First-principles data

Crystal	Space group	Case	Method	Mean distance to the nearest neighbour [Å]	Distance between the film's outermost nuclei [Å]	Shortest distance between two atoms [Å]
trigonal As1 Ga1 Ra1	P3m1, #156	(11-20) surface plane, 13.1 Å slab	HSE06	2.865	11.27	2.531